DFT results

Compound & Space group & System & Theory & Volume [Å³/atom] \\
\hline
CaFe2Si2 & I4/mmm & uniaxial strain ε = +2% along [100] & SCAN+rVV10 & 15.4 \\
CaNi4O8 & R-3m & - & PET-OMat-S (machine-learned potential) & 12.1 \\
Na4SrP2 & R-3m & - & HSE06 hybrid DFT & 23.8 \\
L12 NiAu3 & Pm-3m & - & EAM (force field) & 15.6 \\